DFT results

An O atom (bonded to 1 In and 2 Ga; 3.48 Å from the defect) at interstitial H (charge -1; as a hydroxyl; nearest metals Zn at 2.4 Å, Ga at 2.4 Å, Ga at 2.5 Å, In at 2.7 Å and Zn at 2.7 Å) in amorphous InGaZnO4 quenched at 270 K/ps was studied in LAK on r2SCAN geometries (remark: such values missed their lab check; a learned potential made the glass; the structure isn't a minimum in HSE06; it may ionize in a larger cell; metals trap two of the electrons, and in HSE06 such forms are almost never as stable as charge +1), where its quadrupole coupling C_Q of ¹⁷O equals 5.22 MHz.